Calculations on the gas-phase dissociation Mo(iPr)F5 → MoF5 + iPr with B2GP-PLYP-D3(BJ)//ωB97X-D3(BJ) (remark: not checked against measurements) yield a ΔE_diss(0 K) of 1.14 eV. With CCSD(T)//ωB97X-D3(BJ), we obtain for cleavage of the SiH3–NCO bond in gas-phase SiH3(NCO) (remark: not checked against measurements) a ΔE_diss(0 K) of 4.96 eV. Calculations on the gas-phase dissociation HfI(NMe2) → Hf(NMe2) + I with CCSD(T)//ωB97X-D3(BJ) (remark: not checked against measurements; includes a large, rough spin-orbit shift) yield a ΔE_diss(0 K) of 3.68 eV. With B2GP-PLYP-D3(BJ)//ωB97X-D3(BJ), we obtain for the gas-phase dissociation InCl2Br → InClBr + Cl (remark: not checked against measurements) a ΔE_diss(0 K) of 3.57 eV. Calculations on the gas-phase dissociation CF2ClCF2Cl → CF2Cl + CF2Cl (parent molecule: 1,2-dichlorotetrafluoroethane) with PBE0-D3(BJ)//ωB97X-D3(BJ) (remark: not checked against measurements) yield a ΔE_diss(0 K) of 3.51 eV. With CCSD(T)//ωB97X-D3(BJ), we obtain for the gas-phase dissociation SnFCl → SnF + Cl (remark: not checked against measurements) a ΔE_diss(0 K) of 4.02 eV. With PBE0-D3(BJ)//ωB97X-D3(BJ), we obtain for the gas-phase dissociation AlMe2(iPr) → AlMe(iPr) + CH3 (remark: not checked against measurements) a ΔE_diss(0 K) of 3.36 eV. Calculations on the gas-phase dissociation HfO(OH)2 → HfO(OH) + OH with B2GP-PLYP-D3(BJ)//ωB97X-D3(BJ) (remark: not checked against measurements) yield a ΔE_diss(0 K) of 5.13 eV. With r²SCAN-D4//ωB97X-D3(BJ), we obtain for the gas-phase dissociation ZnCl(hmds) → Zn(hmds) + Cl (hmds: bis(trimethylsilyl)amido) (remark: not checked against measurements) a ΔE_diss(0 K) of 4.60 eV. Calculations on the gas-phase dissociation Me2C=CH2 → CH3C(CH2)2 + H (parent molecule: isobutene) with PBE0-D3(BJ)//ωB97X-D3(BJ) (remark: not checked against measurements) yield a ΔE_diss(0 K) of 3.60 eV. Calculations on the Ta(NH2) + Cl channel of gas-phase TaCl(NH2) dissociation with PBE0-D3(BJ)//ωB97X-D3(BJ) (remark: not checked against measurements; a ground state's spin is unsure) yield a ΔE_diss(0 K) of 5.00 eV. With r²SCAN-D4//ωB97X-D3(BJ), we obtain for the gas-phase dissociation InH2(iPr) → InH(iPr) + H (remark: not checked against measurements) a ΔE_diss(0 K) of 2.82 eV.